A two-dimensional crystal of orthorhombic SnTeS₄ (Pmn2₁) (3 layers) was studied in rVV10, where its hole mass (harmonic mean over directions) equals 0.648 m_e.

tetragonal Rb₂CdF₂Cl₂ (I4/mmm) was studied in LDA, where its hole mass (harmonic mean over directions) equals 3.944 m_e.

Within HSE03, trigonal Ca₂TeCl₂ (P3̄m1) (remark: doubtful) is found to have a hole mass (harmonic mean over directions) of 0.602 m_e.

monoclinic Cu₂CdGeS₃Te (Cm) was studied in r2SCAN, where its hole mass (harmonic mean over directions) equals 0.331 m_e.

Within HLE16, BaLa2SnO6 (P21/c) is found to have a hole mass (harmonic mean over directions) of 2.584 m_e.

Within HISS, orthorhombic Cs₂PdSe₂ (Pbam) (remark: doubtful) is found to have a hole mass (harmonic mean over directions) of 1.749 m_e.

trigonal LaZrSbO₆ (P312) was studied in HSE06 (remark: doubtful), where its hole mass (harmonic mean over directions) equals 2.242 m_e.

cubic MgZrRhIn (F4̄3m) was studied in r²SCAN+SOC, where its hole mass (harmonic mean over directions) equals 0.787 m_e.

orthorhombic ScInZnSe₃ (Cmcm) was studied in optPBE-vdW, where its hole mass (harmonic mean over directions) equals 0.847 m_e.

tetragonal YScNb₂O₈ (I4̄) was studied in HLE16, where its hole mass (harmonic mean over directions) equals 2.358 m_e and its median energy of the optical transitions equals 7.008 eV.

Within HLE17, cubic Ba₄As₂Se (Fd3̄m) (remark: doubtful) is found to have a hole mass (harmonic mean over directions) of 2.432 m_e.

Within HSE06, MgCd2Te2Se (P1) is found to have a hole mass (harmonic mean over directions) of 0.353 m_e and an energy of mixing from MgCd2Te3 and MgCd2Se3 in the Cc structure of 13.17 meV/atom.

monoclinic GaAl₂P₂Sb (Cm) was studied in HSE12s+SOC (remark: doubtful), where its hole mass (harmonic mean over directions) equals 0.389 m_e.

Within PBEsol, PbF3 (I4/mmm) (remark: doubtful) is found to have a hole mass (harmonic mean over directions) of 0.872 m_e.

CsRb2Cr3Se6 (Cm) was studied in PBEsol+U, where its hole mass (harmonic mean over directions) equals 0.980 m_e and its largest spin moment on one atom equals 3.329 μB.

Within rVV10, a two-dimensional crystal of triclinic SbBO₃ (P1̄) (1 layer) is found to have a hole mass (harmonic mean over directions) of 0.888 m_e.